{"formula": "orthorhombic yttrium molybdenum oxide YMoO3", "sg": "Pnma, orthorhombic", "case": "(100) slab, t_film = 11.8 Å", "xc": "HISS", "remark": "not the ground state", "total magnetic moment per atom [μB per atom]": 0.60}
{"formula": "orthorhombic strontium silver copper arsenide Sr2AgCu3As4", "sg": "C222, orthorhombic", "xc": "hybrid DFT (HSE06)", "density of states within about 0.4 eV of the Fermi energy [states/eV per atom]": 0.244}
{"formula": "monoclinic Ga3Al2NP4", "sg": "C2, monoclinic", "xc": "DFT-PBEsol", "directional harmonic mean hole mass ⟨1/mh*⟩⁻¹ [m0]": 0.309, "enthalpy of mixing ΔH_mix from the I-4 end members Al5NP4 and Ga5NP4 [meV per atom]": -13.99}
{"formula": "ScGeSe3", "sg": "Cmc21", "case": "sheet, 1 layer", "xc": "r²SCAN+rVV10", "cleaving energy [J/m^2]": 0.28}
{"formula": "cubic MgScCu4 intermetallic", "sg": "F-43m, cubic", "case": "silver atom occupying a magnesium lattice site (Ag_Mg), dopant: Ag, 25%", "xc": "MS1", "density of states within about 0.4 eV of the Fermi energy [states/eV per atom]": 0.498}
{"formula": "TiPdNiSn", "sg": "F-43m", "case": "(110) surface, 11.0 Å film", "xc": "DFT (LDA)", "remark": "doubtful: it includes the strain energy of another functional's geometry", "surface energy [J/m^2]": 1.65}
{"formula": "rhombohedral calcium ruthenium silver oxide Ca2RuAgO6", "sg": "R3, rhombohedral", "case": "neutral silver-site vacancy (V_Ag), 40-atom host supercell", "xc": "DFT-PBEsol", "total magnetic moment per cell [μB]": 3, "maximum spin magnetic moment on a single atom [μB]": 0.506}
{"formula": "hexagonal Ni3Fe intermetallic", "sg": "P6_3/mmc, hexagonal", "xc": "hybrid DFT (HSE06)", "remark": "doubtful: it includes the strain energy of another functional's geometry", "heat of formation [eV/atom]": -0.17}
{"formula": "monoclinic Ba4PdAu intermetallic", "sg": "C2/c, monoclinic", "case": "(001) slab, t_film = 6.4 Å", "xc": "HISS", "vacuum work function [eV]": 2.31}
{"formula": "rhombohedral calcium tantalum nitride CaTaN2", "sg": "R-3m, rhombohedral", "case": "(10-10) slab, t_film = 9.1 Å", "xc": "DFT-PBEsol", "vacuum work function [eV]": 3.70}
{"formula": "tetragonal Pt4NiAg intermetallic", "sg": "P4/mmm, tetragonal", "case": "(101) slab, t_film = 8.0 Å", "xc": "DFT-PBEsol", "calculated bandgap energy [eV]": 0.00}
{"formula": "AgBr", "case": "(110) film, about 14 Å thick, with Rb for the outermost Ag", "xc": "DFT (LDA)", "electron affinity χ [eV]": 0.70}
{"formula": "orthorhombic strontium iridium germanide Sr2Ir5Ge4", "sg": "Fmmm, orthorhombic", "case": "neutral iridium-site vacancy (V_Ir) (site 1 of 3), vs. pure elements, 33 atoms/cell", "xc": "DFT (r2SCAN)", "formation energy [eV]": 1.56}
{"formula": "monoclinic Sn3Ge2SiC2", "sg": "Pm, monoclinic", "xc": "DFT (r2SCAN)", "average volume per atom [Å³ per atom]": 21.4}
{"formula": "BeAg2SnTe3S", "sg": "P1", "xc": "BEEF-vdW", "directional harmonic mean hole mass ⟨1/mh*⟩⁻¹ [m0]": 0.229, "enthalpy of mixing ΔH_mix from the I-4 end members BeAg2SnS4 and BeAg2SnTe4 [meV per atom]": 14.03}
{"formula": "hexagonal Mo2Ir3Co3 intermetallic", "sg": "P-6m2, hexagonal", "case": "rhodium atom occupying a cobalt lattice site (Rh_Co), substitution level 1/9", "xc": "DFT (r2SCAN)", "density of states within about 0.4 eV of the Fermi energy [states/eV per atom]": 0.593, "spin polarisation near the Fermi level [%]": -5.01, "total magnetic moment per cell [μB]": 10.34, "maximum spin magnetic moment on a single atom [μB]": 1.569}
{"formula": "tetragonal hafnium zirconium iridium antimonide Hf3ZrIr4Sb4", "sg": "P-42m, tetragonal", "xc": "LAK", "calculated bandgap energy [eV]": 0.00}
{"formula": "hexagonal Mg4In3 intermetallic", "sg": "P6_3/m, hexagonal", "case": "(0001) slab, t_film = 5.3 Å", "xc": "DFT (LDA)", "remark": "doubtful: it includes the strain energy of another functional's geometry", "surface energy [J/m^2]": 0.66}
{"formula": "monoclinic Mg2Y3Au3Zn intermetallic", "sg": "Cm, monoclinic", "case": "neutral gold-site vacancy (V_Au) (next to 2 Mg, 6 Y and 1 Zn), vs. pure elements, 27 atoms/cell", "xc": "DFT (LDA)", "remark": "doubtful: it includes the strain energy of another functional's geometry", "formation energy [eV]": 2.77}
{"formula": "monoclinic rubidium thallium indium chloride RbTlIn2Cl4", "sg": "P2/m, monoclinic", "xc": "PBEsol0+SOC", "θD from elastic constants [K]": 132.4}
{"formula": "K2NaInP2", "sg": "C2/c", "case": "neutral H interstitial, 24-atom cell, from the pure elements", "xc": "hybrid DFT (HSE06)", "remark": "doubtful: it includes the strain energy of another functional's geometry", "formation energy [eV]": 1.42}
{"formula": "hexagonal Hf2Pt3Ni3 intermetallic", "sg": "P6_3/mmc, hexagonal", "case": "neutral nickel-site vacancy (V_Ni), 48-atom host supercell", "xc": "DFT (r2SCAN)", "average outward relaxation of the first-neighbor shell around the defect [Å]": 0.011, "largest host-atom relaxation distance [Å]": 0.111}
{"formula": "tetragonal MgLaSn intermetallic", "sg": "P4/nmm, tetragonal", "case": "(100) slab, t_film = 9.2 Å", "xc": "hybrid DFT (HSE06)", "calculated bandgap energy [eV]": 0.00}
{"formula": "monoclinic BaHBr2", "sg": "P2/m, monoclinic", "case": "neutral barium-site vacancy (V_Ba) (16-fold site), vs. pure elements, 32 atoms/cell", "xc": "MACE-MPA-0 (machine-learned potential)", "formation energy [eV]": 6.04}
{"formula": "cubic magnesium platinum boride Mg2Pt6B", "sg": "Fm-3m, cubic", "case": "silver atom occupying a magnesium lattice site (Ag_Mg), substitution level 1/8", "xc": "DFT (r2SCAN)", "substitution energy E_sub [eV]": 2.59}
{"formula": "orthorhombic Ti6Nb3FeCo2 intermetallic", "sg": "Cmmm, orthorhombic", "xc": "DFT (r2SCAN)", "remark": "doubtful", "average volume per atom [Å³ per atom]": 15.4}
{"formula": "orthorhombic CuLaCaSSe2", "sg": "Cmcm, orthorhombic", "case": "bismuth atom occupying a calcium lattice site (Bi_Ca), substitution level 1/6", "xc": "r²SCAN+D3(BJ)", "calculated width of the largest electronic gap close to EF [eV]": 0.910, "calculated energy of the lowest unoccupied state relative to the highest occupied state [eV]": 0.000}
{"formula": "tetragonal mercury zinc telluride Hg2Zn3Te5", "sg": "I-4m2, tetragonal", "case": "(100) slab, t_film = 6.6 Å", "xc": "DFT (LDA)", "remark": "doubtful: it includes the strain energy of another functional's geometry", "surface energy [J/m^2]": 0.45}
{"formula": "rhombohedral InSbO3", "sg": "R3m, rhombohedral", "xc": "DFT (LDA)", "directional harmonic mean hole mass ⟨1/mh*⟩⁻¹ [m0]": 1.884}
{"formula": "orthorhombic Nb3Ag2Se6Te", "sg": "Amm2, orthorhombic", "case": "(010) slab, t_film = 10.2 Å", "xc": "MACE-MPA-0 (machine-learned potential)", "surface energy [J/m^2]": 0.66}
{"formula": "tetragonal calcium iron oxide Ca4FeO5", "sg": "I4/m, tetragonal", "xc": "r²SCAN+rVV10", "maximum spin magnetic moment on a single atom [μB]": 3.616}
{"formula": "orthorhombic zirconium platinum silicide Zr2PtSi2", "sg": "Immm, orthorhombic", "case": "(100) slab, t_film = 5.7 Å", "xc": "hybrid DFT (HSE06)", "density of states within about 0.2 eV of the Fermi energy [states/eV per atom]": 0.507}